At the r2SCAN+rVV10 level, LaRhSb2 [P4/nmm] shows an ε2^inter(3 eV) of 9.9 and an ε2^inter(5 eV) of 7.3. According to DFT-r2SCAN, Y3Rh2Si4 [C2/m] has an ε2^inter(0.5 eV) of 55, an ε2^inter(0.75 eV) of 32, an ε2^inter(1 eV) of 28, an ε2^inter(1.25 eV) of 23, an ε2^inter(1.5 eV) of 20 and an ε2^inter(2 eV) of 16. At the DFT-r2SCAN level, ZnIn3 [P4/mmm] shows an ε2^inter(0.5 eV) of 167, an ε2^inter(0.75 eV) of 78, an ε2^inter(1 eV) of 61, an ε2^inter(1.25 eV) of 51, an ε2^inter(1.5 eV) of 30 and an ε2^inter(2 eV) of 12. According to r2SCAN+rVV10, ZrVS4 [C2/m] has an ε2^inter(0.5 eV) of 17, an ε2^inter(0.75 eV) of 14, an ε2^inter(1 eV) of 3.4, an ε2^inter(1.25 eV) of 3.2, an ε2^inter(1.5 eV) of 5.0 and an ε2^inter(2 eV) of 9.2. At the DFT-r2SCAN level, Sc3Mg3IrGe2 [P-62m] shows an ε2^inter(3 eV) of 15 and an ε2^inter(5 eV) of 7.3. According to DFT-r2SCAN, niobium monoxide [Pm-3m] has an ε2^inter(0.5 eV) of 9.3, an ε2^inter(0.75 eV) of 30, an ε2^inter(1 eV) of 22, an ε2^inter(1.25 eV) of 15, an ε2^inter(1.5 eV) of 15 and an ε2^inter(2 eV) of 20. At the DFT-r2SCAN level, ferrite (iron) shows an ε2^inter(0.5 eV) of 3.2, an ε2^inter(0.75 eV) of 6.4, an ε2^inter(1 eV) of 10, an ε2^inter(1.25 eV) of 12, an ε2^inter(1.5 eV) of 16 and an ε2^inter(2 eV) of 17. At the DFT-r2SCAN level, Sr2Pd6AlAs [R-3m] shows an ε2^inter(0.5 eV) of 39, an ε2^inter(0.75 eV) of 46, an ε2^inter(1 eV) of 41, an ε2^inter(1.25 eV) of 29, an ε2^inter(1.5 eV) of 22 and an ε2^inter(2 eV) of 16. At the DFT-r2SCAN level, LuPtSn [P-62m] shows an ε2^inter(3 eV) of 16 and an ε2^inter(5 eV) of 8.4. According to DFT-r2SCAN, RhPd2Pt2 [R-3m] has an ε2^inter(0.5 eV) of 155, an ε2^inter(0.75 eV) of 99, an ε2^inter(1 eV) of 61, an ε2^inter(1.25 eV) of 42, an ε2^inter(1.5 eV) of 34 and an ε2^inter(2 eV) of 21. According to DFT-r2SCAN, La3MgIr2 [Ibam] has an ε2^inter(3 eV) of 11 and an ε2^inter(5 eV) of 9.5. At the r2SCAN+rVV10 level, Ba6Pb2NF [Fm-3m] shows an ε2^inter(0.5 eV) of 15, an ε2^inter(0.75 eV) of 14, an ε2^inter(1 eV) of 13, an ε2^inter(1.25 eV) of 11, an ε2^inter(1.5 eV) of 11 and an ε2^inter(2 eV) of 14. According to DFT-r2SCAN, Li2TaO3 [Immm] has an ε2^inter(3 eV) of 0.04 and an ε2^inter(5 eV) of 1.0. At the DFT-r2SCAN level, Ta2RhPd [I4/mmm] shows an ε2^inter(3 eV) of 13 and an ε2^inter(5 eV) of 12. At the DFT-r2SCAN level, Mg4NiRh [P4/mmm] shows an ε2^inter(3 eV) of 13 and an ε2^inter(5 eV) of 3.8. According to DFT-r2SCAN, ScPd2ZnGa2 [P-3m1] has an ε2^inter(0.5 eV) of 95, an ε2^inter(0.75 eV) of 40, an ε2^inter(1 eV) of 26, an ε2^inter(1.25 eV) of 17, an ε2^inter(1.5 eV) of 21 and an ε2^inter(2 eV) of 11.